Q: What does PBEsol give for MgCo₃O₄ (Pm)?
A: The average Co-site bond length (4 nearest neighbors) is 1.953 angstrom.